Calculated properties

Cu2Si in No. 225 | r2SCAN meta-GGA | density 6.263 g/cm³ | mean distance to the nearest neighbour 2.373 Å | lattice constant a 5.480 Å | mean distance from the Si site to its 8 nearest neighbours 2.373 Å
BSeTiZr in No. 187 | MACE-MPA-0 (machine-learned potential) | elastic constant C44 102.8 GPa | Poisson's ratio (Hill average) 0.252 | longitudinal speed of sound in a polycrystal 6.654 km/s | transverse speed of sound in a polycrystal 3.832 km/s | elastic Debye temperature 501.0 K
InKSe4TaTl in No. 23 | WC | energy of formation -0.68 eV per atom
CuGaSeS in Cc | r2SCAN meta-GGA | volume 20.1 Å³ per atom